First-principles data

Formula & System & Functional & Valence band maximum below the vacuum level [eV] & expt. \\
\hline
WZ AlAs & (11-20) facet, 8.0 Å film & DFT (PBEsol) & 5.55 & AlAs (F-43m): ionisation energy = 6 eV \\